RbGeIO6 (P312, #149) by r2SCAN => highest principal lattice thermal conductivity (LTC) at 300 K from an r2SCAN phonon BTE calculation 8.60 W m⁻¹ K⁻¹
Ag3Al (R3, #146), (2-1-13) face by r2SCAN => specific surface energy 1.17 J/m2
Sc5Se8 (C2/m, #12) by r2SCAN+rVV10 => volume 24.5 Å3/atom
BaTi2O5 (barium dititanate) (Pnma, #62), gap: HSE06, wavelength: 589, thickness: 500 by r2SCAN with independent particles and HSE06's gap => variation of the optical absorption onset with polarisation 0.22 eV, abs. coeff. (589 nm) 0.00 per μm, photovoltaic efficiency limit for an absorber thickness of 500 nm 0.0 %, ion-clamped dielectric constant within the independent-particle approximation (IPA) 4.17, Abbe coefficient 29.9
Sm3AuO6 (P-1) by r2SCANh (remark: 4f levels left out) => calculated band-gap energy 3.19 eV
Ca2Ti3O8 (C2/m) by r2SCAN => total (electronic + ionic) dielectric constant 44.8
LiCuV2O6 (R3, #146), temperature: 300 by r2SCAN+U => lattice thermal conductivity along the c axis at 300 K (BTE, r2SCAN+U) 2.34 W m⁻¹ K⁻¹
Sr4MnTiO8 (Cmmm, #65) by r2SCAN+U => net spin moment 0.00 μ_B/atom